crystal	case	functional	work function Φ [eV]
RhBaTeO$_6$	(11$\bar{2}$0)-oriented film, about 8 Å thick, orientation given in the ordered crystal's axes, with sulfur in place of the outermost oxygen	DFT-r2SCAN	5.70